First-principles data

Ge4PbSi2Sn (I-4) by r2SCAN → energy relative to the composition-weighted average of SnSi3Ge4 and SnPb3Ge4 in their I-42m forms 8.726 meV per atom